Simulation summary

Q: What does DFT (r2SCAN) give for monoclinic potassium trifluorochromate(II)?
A: The net spin moment is 0.00 μB per atom.

Q: What does HSEsol give for LiGaGeS4 [#82]?
A: The net spin moment is 0.00 μB per atom.

Q: What does DFT (r2SCAN) give for rhenium(IV) fluoride (ReF4) [#2] (remark: the magnetic order is undecided)?
A: The net spin moment is 0.00 μB per atom.

Task: estimate the r²SCAN+rVV10 result for Ba3CuO2F4 [#11] (remark: the magnetic order is undecided).
Answer: net spin moment 0.10 μB per atom